Calculated properties

We ran optB86b-vdW on Ta3Ir4Al (P4/mmm, No. 123) and found that its N(E) within ~0.4 eV of E_F is 0.620 states/eV per atom. We ran r2SCAN+D3(BJ)-ATM on B substituting for C (site 1 of 2) in Ti5V2C3 (R-3m) (1 in 12) (remark: doubtful: the cells may differ in a second way, such as a distortion that only some of them made, so their differences needn't come from the stated change) and found that its N(E) within ~0.4 eV of E_F is 0.752 states/eV per atom. When a cadmium-for-indium substitution (CdIn) in InGa3 (P4mm, No. 99) (1 of 8 replaced) is calculated with HSE06 (remark: doubtful), the N(E) within ~0.4 eV of E_F is 0.353 states/eV per atom. When a neutral yttrium-on-zinc antisite (YZn) in YRhZn (P31m, No. 157) (calculated in a cell of 27 atoms) is calculated with PBEsol, the N(E) within ~0.4 eV of E_F is 0.542 states/eV per atom.